Simulation summary

We ran DFT-r2SCAN on a neutral O interstitial in KMnF4 (space group P21/c) (24-atom cell) and found that its net μ_spin per cell is 16 Bohr magnetons and its largest atomic spin magnetic moment is 3.417 Bohr magnetons.
When a neutral Na vacancy in Na2Pd3O4 (space group Immm) (36-atom cell) is calculated with DFT-r2SCAN (remark: doubtful: the moment doesn't fit the electron count, so bands are partly filled on this k-mesh), the net μ_spin per cell is 0.768 Bohr magnetons and the largest atomic spin magnetic moment is 0.127 Bohr magnetons.
When a substitutional carbon impurity at the nitrogen site (site 5 of 5) in ordered Sc0.375In0.375Ga0.25N (space group C2/m) (on 1 of 24 sublattice sites) is calculated with r²SCAN+D3(BJ)-ATM, the net μ_spin per cell is 1 Bohr magnetons and the largest atomic spin magnetic moment is 0.516 Bohr magnetons.
When a substitutional sodium impurity at the titanium site in ilmenite-type zinc metatitanate (on 1 of 8 sublattice sites) is calculated with PBEsol+SOC, the net μ_spin per cell is 2.999 Bohr magnetons, the largest atomic spin magnetic moment is 0.367 Bohr magnetons and the largest single-atom μ_orb (magnitude) is 0.003 Bohr magnetons.
We ran rev-vdW-DF2 on a substitutional antimony impurity at the silicon site in CuGaO4Si (space group I2_12_12_1) (on 1 of 4 sublattice sites) and found that its net μ_spin per cell is 1 Bohr magnetons and its largest atomic spin magnetic moment is 0.349 Bohr magnetons.
When a substitutional lead impurity at the lithium site in LiYW2O8 (lithium yttrium tungstate) (space group P2/c) (on 1 of 4 sublattice sites) is calculated with N12, the net μ_spin per cell is 1 Bohr magnetons and the largest atomic spin magnetic moment is 0.211 Bohr magnetons.
We ran DFT-PBEsol on a substitutional tungsten impurity at the silver site in wurtz-stannite Ag2CdGeS4 (on 1 of 8 sublattice sites) and found that its net μ_spin per cell is 0.926 Bohr magnetons and its largest atomic spin magnetic moment is 0.355 Bohr magnetons.
We ran DFT-r2SCAN on S substituting for O (2-fold site) in NiZnGeO4 (space group Cmcm) (1 in 16) (remark: not the ground state) and found that its net μ_spin per cell is 8 Bohr magnetons and its largest atomic spin magnetic moment is 1.702 Bohr magnetons.
We ran DFT-r2SCAN on a substitutional gallium impurity at the iron site in FeIrO4 (space group I4_1md) (on 1 of 4 sublattice sites) and found that its net μ_spin per cell is 4.061 Bohr magnetons and its largest atomic spin magnetic moment is 3.736 Bohr magnetons.
We ran DFT-r2SCAN on a substitutional chromium impurity at the tin site in kesterite CZTSe (x_Cr = 12.5%) and found that its net μ_spin per cell is 2 Bohr magnetons and its largest atomic spin magnetic moment is 2.928 Bohr magnetons.
When a substitutional zinc impurity at the sodium site (site 1 of 2) in Cl6Na2SnSr (space group R3) (on 1 of 8 sublattice sites) is calculated with r²SCAN+rVV10, the net μ_spin per cell is 1 Bohr magnetons and the largest atomic spin magnetic moment is 0.473 Bohr magnetons.
When neutral antisite bismuth on the sulfur sublattice in a sheet of Bi2S2Se (supercell of 35 atoms) is calculated with DFT-PBEsol, the net μ_spin per cell is 0.994 Bohr magnetons and the largest atomic spin magnetic moment is 0.238 Bohr magnetons.
We ran SOGGA11 on a substitutional nickel impurity at the zinc site in ordered Zr0.5Ti0.5Zn2 (space group F-43m) (on 1 of 16 sublattice sites) (remark: doubtful) and found that its net μ_spin per cell is 7.946 Bohr magnetons.
When a neutral germanium vacancy (site 3 of 9) in ordered Sn0.4375Ge0.5625 (space group P3m1) (supercell of 48 atoms) is calculated with LC-ωPBE (remark: doubtful: the moment doesn't fit the electron count, so bands are partly filled on this k-mesh), the net μ_spin per cell is 1 Bohr magnetons and the largest atomic spin magnetic moment is 0.092 Bohr magnetons.
When a neutral O vacancy (4-fold site) in Sr2MgRhO6 (space group I4/m) (30-atom cell) is calculated with HSEsol (remark: not the ground state), the net μ_spin per cell is 7 Bohr magnetons and the largest atomic spin magnetic moment is 1.240 Bohr magnetons.
We ran r²SCAN+D3(BJ) on a substitutional bismuth impurity at the selenium site (site 2 of 2) in SeO2 (selenium dioxide) (space group Pmc2_1) (on 1 of 8 sublattice sites) and found that its net μ_spin per cell is 1 Bohr magnetons and its largest atomic spin magnetic moment is 0.458 Bohr magnetons.
When a substitutional nickel impurity at the niobium site in Ba2LaNbO6 (space group C2/m) (on 1 of 4 sublattice sites) is calculated with DFT-PBEsol, the net μ_spin per cell is 1 Bohr magnetons and the largest atomic spin magnetic moment is 0.225 Bohr magnetons.
We ran r²SCAN+D3(BJ) on a substitutional titanium impurity at the scandium site in a sheet of ScSe2 (on 1 of 12 sublattice sites) and found that its net μ_spin per cell is 1 Bohr magnetons and its largest atomic spin magnetic moment is 0.330 Bohr magnetons.
We ran r²SCAN+D3(BJ) on a substitutional sulfur impurity at the chlorine site in Cl6Fr2Si (space group Fm-3m) (on 1 of 24 sublattice sites) and found that its net μ_spin per cell is 1 Bohr magnetons and its largest atomic spin magnetic moment is 0.533 Bohr magnetons.
When a substitutional nickel impurity at the lithium site in Li2CuO2 (lithium cuprate) (space group C2/m) (on 1 of 12 sublattice sites) is calculated with DFT-r2SCAN, the net μ_spin per cell is 7 Bohr magnetons and the largest atomic spin magnetic moment is 1.388 Bohr magnetons.
When a substitutional indium impurity at the tin site (next to 3 Br and 3 I) in Br2I4Sn3 (space group P-3m1) (on 1 of 12 sublattice sites) is calculated with DFT (LDA) (remark: doubtful: the moment doesn't fit the electron count, so bands are partly filled on this k-mesh), the net μ_spin per cell is 0.552 Bohr magnetons and the largest atomic spin magnetic moment is 0.175 Bohr magnetons.
When a neutral F vacancy (5-fold site) in CsF2 (space group I4/mmm) (30-atom cell) is calculated with DFT-r2SCAN, the net μ_spin per cell is 1 Bohr magnetons and the largest atomic spin magnetic moment is 0.529 Bohr magnetons.
We ran DFT-r2SCAN on Y substituting for Ca in RbCaH3 (space group Pm-3m) (7.14% Y) (remark: doubtful) and found that its net μ_spin per cell is 0.250 Bohr magnetons and its largest atomic spin magnetic moment is 0.046 Bohr magnetons.
We ran mBEEF on a substitutional copper impurity at the germanium site in GeS2 (germanium disulfide) (space group I-42d) (on 1 of 10 sublattice sites) and found that its net μ_spin per cell is 0.999 Bohr magnetons and its largest atomic spin magnetic moment is 0.125 Bohr magnetons.